Simulation summary

* short-circuited Cr/BaTiO3/Cr heterostructure (tetragonal P4mm film, all layers (001)-oriented), 16 cation planes thick, ending in TiO2 below and BaO above, bcc Cr strained to fit the film, abrupt single-domain model, polarized away from the top interface, reached by spontaneous reversal from the opposite polarity: r²SCAN+rVV10 (remark: not checked against measurements) mid-film strain along the film normal, referenced to bulk with identical in-plane lattice constants 0.1 %, average out-of-plane polar displacement of cations relative to anions in the bulk 0.14 Å